* CaMg3Te4 in I-42m: HSEsol formation energy from the elements -1.14 eV atom⁻¹
* CaSiF6 in R-3: G0W0 from r2SCAN offset of the lowest direct bandgap above the fundamental bandgap in one-shot GW before excitonic corrections 0.04 eV